Calculated properties

Ca3Rh2Bi4 (No. 12) by r²SCAN+rVV10 → average Bader charge of Ca 1.38 e, average Bader charge of Rh -0.77 e, average Bader charge of Bi -0.65 e
Rb2Gd4Cu4S9 (No. 12) by r²SCAN → average Bader charge of Rb 0.82 e, average Bader charge of Gd 1.89 e, average Bader charge of Cu 0.46 e, average Bader charge of S -1.23 e
MnCo3C (No. 221) by r²SCAN → average Bader charge of Mn 0.68 e, average Bader charge of Co 0.18 e, average Bader charge of C -1.21 e
HgIn4P4S (R3m) by r²SCAN+rVV10 → average Bader charge of Hg 0.46 e, average Bader charge of In 0.99 e, average Bader charge of P -0.91 e, average Bader charge of S -0.76 e
Hf4CP2N (P-3m1) by r²SCAN → average Bader charge of Hf 1.87 e, average Bader charge of C -2.21 e, average Bader charge of P -1.64 e, average Bader charge of N -1.99 e
Hf4GaC2P (No. 187) by r²SCAN → average Bader charge of Hf 1.80 e, average Bader charge of Ga -1.14 e, average Bader charge of C -2.23 e, average Bader charge of P -1.60 e
MgHgSi2As4 (I-4) by r²SCAN → average Bader charge of Mg 1.60 e, average Bader charge of Hg 0.14 e, average Bader charge of Si 1.34 e, average Bader charge of As -1.11 e
RhSbS4 (No. 12) by r²SCAN+rVV10 → average Bader charge of Rh 0.64 e, average Bader charge of Sb 1.65 e, average Bader charge of S -0.57 e
La3Ag2In9 (No. 71) by r²SCAN → average Bader charge of La 1.38 e, average Bader charge of Ag -0.56 e, average Bader charge of In -0.34 e
Mg6PdAu3 (No. 11) by r²SCAN → average Bader charge of Mg 1.55 e, average Bader charge of Pd -2.58 e, average Bader charge of Au -2.23 e
CaCoGe3 (No. 65) by r²SCAN → average Bader charge of Ca 1.39 e, average Bader charge of Co -0.43 e, average Bader charge of Ge -0.32 e
Cr4Rh4Pt5 (No. 87) by r²SCAN → average Bader charge of Cr 1.03 e, average Bader charge of Rh -0.26 e, average Bader charge of Pt -0.61 e
Sr3Au8Al3 (No. 12) by r²SCAN → average Bader charge of Sr 1.45 e, average Bader charge of Au -1.20 e, average Bader charge of Al 1.76 e
LiBaHgF6 (No. 149) by r²SCAN → average Bader charge of Li 0.92 e, average Bader charge of Ba 1.77 e, average Bader charge of Hg 1.55 e, average Bader charge of F -0.71 e
Y5SbSe4 (No. 71) by r²SCAN+rVV10 → average Bader charge of Y 1.69 e, average Bader charge of Sb -1.87 e, average Bader charge of Se -1.65 e
Sr2Ag2Ga (No. 12) by r²SCAN → average Bader charge of Sr 1.31 e, average Bader charge of Ag -1.07 e, average Bader charge of Ga -0.48 e
CaCu3Sn2 (No. 12) by r²SCAN → average Bader charge of Ca 1.41 e, average Bader charge of Cu -0.26 e, average Bader charge of Sn -0.32 e
Pr2MgPdO6 (P21/c) by r²SCAN → average Bader charge of Pr 2.22 e, average Bader charge of Mg 1.75 e, average Bader charge of Pd 1.46 e, average Bader charge of O -1.28 e
RhGeS3 (C2/m) by r²SCAN+rVV10 → average Bader charge of Rh 0.46 e, average Bader charge of Ge 1.37 e, average Bader charge of S -0.61 e
ZrNbIn2 (No. 123) by r²SCAN → average Bader charge of Zr 1.09 e, average Bader charge of Nb 0.20 e, average Bader charge of In -0.64 e
Pt6Ge2Si (No. 189) by r²SCAN → average Bader charge of Pt -0.47 e, average Bader charge of Ge 0.74 e, average Bader charge of Si 1.35 e
rutile-type VF2 by r²SCAN+U → average Bader charge of V 1.63 e, average Bader charge of F -0.82 e
honeycomb layered Na3Co2SbO6 by r²SCAN+U → average Bader charge of Na 0.87 e, average Bader charge of Co 1.35 e, average Bader charge of Sb 2.96 e, average Bader charge of O -1.38 e
ZrFe5Si3 (No. 123) by r²SCAN → average Bader charge of Zr 1.56 e, average Bader charge of Fe 0.07 e, average Bader charge of Si -0.63 e
Y2In3Ga2 (No. 65) by r²SCAN → average Bader charge of Y 1.56 e, average Bader charge of In -0.33 e, average Bader charge of Ga -1.07 e
Ca2Pt3ZnGe4 (No. 115) by r²SCAN → average Bader charge of Ca 1.44 e, average Bader charge of Pt -1.23 e, average Bader charge of Zn 0.23 e, average Bader charge of Ge 0.14 e
Mn12O5F19 (No. 1) by r²SCAN+U → average Bader charge of Mn 1.77 e, average Bader charge of O -1.18 e, average Bader charge of F -0.81 e
YFe4Ga (No. 216) by r²SCAN → average Bader charge of Y 1.52 e, average Bader charge of Fe -0.31 e, average Bader charge of Ga -0.29 e
Li2MgPuO4 (No. 119) by r²SCAN+U → average Bader charge of Li 0.90 e, average Bader charge of Mg 1.75 e, average Bader charge of Pu 2.33 e, average Bader charge of O -1.47 e
C9H17NO3 (No. 4) by r²SCAN+rVV10 → average Bader charge of C 0.39 e, average Bader charge of H 0.09 e, average Bader charge of O -1.26 e, average Bader charge of N -1.30 e
Na3Ca2NbSe6 (No. 12) by r²SCAN+rVV10 → average Bader charge of Na 0.86 e, average Bader charge of Ca 1.47 e, average Bader charge of Nb 1.94 e, average Bader charge of Se -1.24 e
K2CdPuS4 (No. 10) by r²SCAN+rVV10 → average Bader charge of K 0.80 e, average Bader charge of Cd 1.01 e, average Bader charge of Pu 1.98 e, average Bader charge of S -1.15 e